Simulation summary

magnesium cyanamide [Pnma, No. 62], (010) surface plane, 6.5 Å slab by HSE06 => calculated VBM–CBM gap 5.05 eV
CaLaS2 [P4/mmm, No. 123] by SevenNet-l3i5 (machine-learned potential) => heat of formation -2.09 eV/atom
WReS3Se [Cm, No. 8], 2D sheet, 1 ML by MS-PBEl (remark: doubtful: it includes the strain energy of another functional's geometry) => heat of formation -0.38 eV/atom
Sr6AlSb2 [P-62m, No. 189], (10-10) surface plane, 22.4 Å slab by r²SCAN => calculated VBM–CBM gap 0.00 eV
PtPd [P-6m2], (11-20) surface, 4.1 Å film by LDA (remark: doubtful) => density of electronic states g(E) within roughly 0.2 eV on either side of the Fermi level 2.444 states/eV per atom
rutile-type iridium dioxide, Pd atom occupying an Ir lattice site, site fraction 1/8 by r²SCAN+SOC => density of electronic states g(E) within roughly 0.4 eV on either side of the Fermi level 0.480 states/eV per atom
Pd8Au3 [C2/m, No. 12] by EAM (force field) => mean atomic volume 15.3 Å^3/atom
Ta2NbVN4 [P-6m2, No. 187], B atom occupying a N lattice site (next to 3 Ta and 3 V), site fraction 1/16 by WC (remark: doubtful: it includes the strain energy of another functional's geometry) => substitution energy E_sub 3.38 eV
CaZnF5 [C2/c, No. 15] by AM05 => density of electronic states g(E) within roughly 0.4 eV on either side of the Fermi level 1.002 states/eV per atom
CaZn2AlSi [Imm2, No. 44] by PBEsol (remark: without LO-TO splitting) => top zone-centre optical mode 370 cm-1
Sr3Mg3Sn2O [P1, No. 1] by SevenNet-l3i5 (machine-learned potential) => heat of formation -0.86 eV/atom
Ti4N5 [I4/m] by PBEsol => density of electronic states g(E) within roughly 0.4 eV on either side of the Fermi level 0.232 states/eV per atom
AgIn2Sn2 [I4mm] by PBEsol => mean atomic volume 23.9 Å^3/atom
Ca2LaAu2, slab model of the (101) surface, thickness: approx. 8 Å, indexing: ordered cell by r²SCAN => workfunction 2.90 eV
HfZrAsP [P-3m1, No. 164], (11-20) surface plane, 5.5 Å slab by r²SCAN => specific surface energy 1.73 J/m2
Ga3Al2B3P8 [P222] by r²SCAN => a-axis length 5.064 Å, b 5.092 Å, lattice parameter c 10.44 Å, density 3.353 g/cm^3, average nearest-neighbor distance 2.132 Å, avg. distance from Ga to its 4 NNs 2.325 Å